Simulation summary

manganese substituting for molybdenum at the (211) twin boundary in C11b MoSi2, most compressed Mo substitutional site, solute coverage 1/0.85 nm⁻² by r²SCAN (remark: not checked against measurements) -> solute binding energy relative to a substitutional site in bulk MoSi2, negative if bound -0.21 eV
Sb on the Si site at the coincidence interface between tetragonal MoSi2(110) and N-terminated TaN(0001) in the WC structure, 0.71 nm² of interface per solute atom, surface cell ratio 4:9, relative rotation 0.1°, residual TaN strain 2.8% / 2.5% by RPBE (remark: not checked against measurements; an idealized interface, with no sites tried inside the TaN; the solute relaxes over 1 Å off that site) -> lowest segregation energy, referenced to a substitutional site in bulk MoSi2 (negative values favour segregation) -1.37 eV
substitutional Mn on a Si site at the tetragonal MoSi2(110)/β-Si3N4(0001) coincidence interface, most compressed Si site, solute density 1/0.53 nm⁻², coincidence cell 3:1, twist 29.9°, ε(Si3N4) = 3.1%, 2.8% by r²SCAN (remark: not checked against measurements; an idealized interface, with no sites tried inside the Si3N4) -> solute binding energy relative to a substitutional site in bulk MoSi2, negative if bound -0.68 eV